According to PBEsol ΔSCF on r²SCAN+rVV10 geometries, a Cl atom (in Cl2HOSi; bonded to Si; one of 2 alike) of the adsorbed product of the step O-SiCl3* + H2O → O-SiCl2(OH)* + HCl (earlier: SiCl4 binds at O-H and loses Cl as HCl) on hydroxylated α-cristobalite SiO2(101) (single silanols, 4.9 OH/nm²) (coverage 0.61 per nm²) (remark: not checked against measurements; the product may have lower forms) has a Cl 2p3/2 XPS chemical shift referenced to the Cl atom bonded to Si in the free SiCl4 molecule of -0.85 eV.
According to r²SCAN + a Boltzmann size-effect model, tetragonal Au2Be (space group #139) ((111) top surface, current along [1-10], single crystal with fully diffuse surfaces) (remark: not checked against measurements; its bulk resistivity comes from a calculation that missed its lab check) has a square-wire resistivity at 295 K and 5 nm linewidth of 25.6 μΩ cm, a square-wire resistivity at 295 K and 10 nm linewidth of 16.5 μΩ cm and a square-wire resistivity at 295 K and 20 nm linewidth of 12.0 μΩ cm.